Computed values

The Sb_Te defect (next to 4 Hg) in trigonal ordered Hg0.5Zn0.5Te in P3m1, #156 (1 in 16) was studied in HSE06 hybrid DFT, where its substitution energy E_sub equals 1.07 eV.
Within DFT-LDA, Hg substituting for Ga in Ga2S2Se in I41md (1 in 12) (remark: doubtful: it includes the strain energy of another functional's geometry) is found to have a substitution energy E_sub of 2.27 eV.